At the r2SCAN level, In2BiTe (space group R-3m) shows an intrinsic resistivity at 300 K of 24 μΩ cm.

According to r2SCAN, PtGa (space group P213) has an intrinsic resistivity at 300 K of 28 μΩ cm.

At the r2SCAN level, ThCu2 (space group P6/mmm) shows an intrinsic resistivity at 300 K of 25 μΩ cm.

At the r2SCAN level, WAl12 (space group Im-3) shows an intrinsic resistivity at 300 K of 24 μΩ cm.

At the r2SCAN level, ZrIn3 (space group I4/mmm) shows an intrinsic resistivity at 300 K of 14 μΩ cm.

According to r2SCAN, Ti2CdC (space group P63/mmc) has an intrinsic resistivity at 300 K of 16 μΩ cm.

According to r2SCAN, LaZn5 (space group P6/mmm) has an intrinsic resistivity at 300 K of 31 μΩ cm.

According to r2SCAN, Li2In (space group Cmcm) has an intrinsic resistivity at 300 K of 15 μΩ cm.